AlBN$_2$ (space group #187) by rev-vdW-DF2 -> atomic volume 11.4 Å^3/atom
CdZn$_2$S$_3$ (space group #146) by GLLB-SC -> calculated smallest valence-to-conduction band gap at the same k-point 2.880 eV
CaSrSn$_2$O$_6$ (space group #123), at 6 gigapascals by PW91 -> effective mass of electrons 0.22 m₀
AuAgPb$_3$ (space group #5), -4.5% axial strain in the [001] direction by r2SCAN meta-GGA (remark: doubtful) -> energy difference ΔE with respect to the unstrained lattice -1.571 meV atom⁻¹
Sc$_2$InN$_3$ (space group #139) by DFT-LDA (remark: without LO-TO splitting) -> highest phonon wavenumber at q = 0 (without LO–TO splitting) 583 cm^-1
RbMnMo$_2$O$_8$ (space group #12) by PBE+U -> magnetic moment per atom 0.00 μ_B/atom
Na$_2$CoO$_2$F (space group #164) by PBE+U -> formation enthalpy -2.00 eV/atom
Sr$_2$HfZrO$_6$ (space group #123) by PW91 (remark: doubtful: it includes the strain energy of another functional's geometry) -> formation enthalpy -3.41 eV/atom